Simulation summary

Compound  Symmetry  Case  Functional  Remark  Result
Ti3Mo4RuN8  Cm, no. 8  neutral V_Mo defect (site 2 of 4), 32-atom simulation cell  AM05  -  density of states N(E) averaged over approximately E_F ± 0.4 eV 0.419 states/eV per atom
Ti2Se  C2/m  (100) surface, 13.7 Å film  r2SCAN  -  electron work function 4.14 eV
Ca3YAu4  Im-3m, no. 229  Mg_Ca defect, 1 out of 12  r2SCAN  -  density of states N(E) averaged over approximately E_F ± 0.4 eV 0.593 states/eV per atom
CsLiCdTe2(100)  I-4m2, no. 119  film thickness 4.6 Å  HSE06  -  E_vac − E_VBM 5.09 eV
CaN6  Fddd, no. 70  Se_N defect (2-fold site), 1 out of 36  vdW-DF-cx  doubtful: it includes the strain energy of another functional's geometry  substitutional energy 3.83 eV
AgInTe2  I-42d  -  PBEsol  -  shear modulus (VRH average) 14.48 GPa; Young's modulus (Voigt–Reuss–Hill average) 39.19 GPa; single-crystal elastic constant C11 56.18 GPa; single-crystal elastic constant C12 38.65 GPa; single-crystal elastic constant C13 38.64 GPa; single-crystal elastic constant C33 56.05 GPa
Ni8Cu(110)  I4/mmm, no. 139  film thickness 10.4 Å  PBEsol  -  net spin moment 0.55 μB per atom
TaNbMoAl9  Fmm2, no. 42  neutral V_Al defect (next to 8 Al, 2 Mo and 2 Ta), 36-atom simulation cell  HSE06  -  density of states N(E) averaged over approximately E_F ± 0.4 eV 0.130 states/eV per atom
BaIn2Te4  Cccm, no. 66  Sb_Te defect (site 1 of 2), 1 out of 16  Hartree-Fock  -  net μ_spin per cell 1 μ_B; highest spin moment of any atom 0.476 μ_B
C54-TiSi2  -  -  HSE06  -  density of states N(E) averaged over approximately E_F ± 0.4 eV 0.275 states/eV per atom
YBi3Mo4N12  C2  -  WC  doubtful: it includes the strain energy of another functional's geometry  enthalpy of mixing ΔH_mix from the C2/c end members YMoN3 and BiMoN3 -5.205 meV per atom
ordered Ga0.375Al0.625As  Pm, no. 6  neutral As_Ga defect (site 2 of 3), 64-atom simulation cell  HSE06  -  computed largest spacing between adjacent energy levels near the Fermi level 0.972 eV; computed gap between the highest occupied and lowest unoccupied levels 0.972 eV
In5AlAs3Sb3  Pm, no. 6  neutral In_As defect (site 1 of 3), 24-atom simulation cell  PBEsol  doubtful  net μ_spin per cell 0.016 μ_B
SrRuSb2  P4/nmm  -  PET-OMAD-S (machine-learned potential)  -  cell volume per atom 25.5 A^3/atom
Zr3SSe4Te  P3m1  I substituting for S, 1 in 4  PET-OMAD-S (machine-learned potential)  doubtful: it includes the strain energy of another functional's geometry  substitutional energy 0.65 eV
MoCoNi2(100)  I4/mmm, no. 139  film thickness 3.5 Å  PBEsol  -  density of states N(E) averaged over approximately E_F ± 0.2 eV 1.483 states/eV per atom
LaAsS(010)  Pnma, no. 62  film thickness 9.8 Å  HSE06  -  electron work function 4.28 eV
NbV4Mn5  P4/mmm, no. 123  -  SevenNet-l3i5 (machine-learned potential)  -  lowest zone-center optical phonon frequency (negative if imaginary) 58.24 1/cm
TaSi2  P3_212, no. 153  Ru_Si defect, 1 out of 18  r2SCAN+SOC  -  density of states N(E) averaged over approximately E_F ± 0.4 eV 0.354 states/eV per atom
ScF3  R-3c, no. 167  neutral F_i defect, 32-atom supercell, Sc-rich conditions  r2SCAN  doubtful: it includes the strain energy of another functional's geometry  E_form 6.34 eV
CaAuAl(100)  P4/nmm, no. 129  film thickness 10.7 Å  MS-B86bl  doubtful: it includes the strain energy of another functional's geometry  E_surf 0.93 J/m²
Cu2CdSnSeTe3  Cm, no. 8  Pb_Cu defect, 1 out of 8  r2SCAN  -  cell length a 8.765 Å; lattice parameter b 8.841 Å; lattice parameter c 7.640 Å; mean dopant-site bond length (CN = 4) 3.051 Å; change in average atomic volume 4.297 %
hexagonal close-packed Ni  -  Ga_Ni defect, 1 out of 36  r2SCAN  -  substitutional energy -0.92 eV
AgNi2GaF8  Cmmm  (010) surface, 10.1 Å film  WC  -  electron affinity 5.60 eV